Simulation summary

formula & space group & theory & bulk modulus [GPa] \\
\hline
CGe$_{3}$Si$_{6}$ & Imm2, #44 & PET-OMAD-S (machine-learned potential) & 92 \\
PtPd$_{2}$Mg & P4/mmm, #123 & PET-OMAD-S (machine-learned potential) & 171 \\
Nb2RuMo & C2/m & DFT-PBEsol & 241 \\
Ti$_{4}$Al$_{3}$ & P6/mmm, #191 & DFT-PBEsol & 122 \\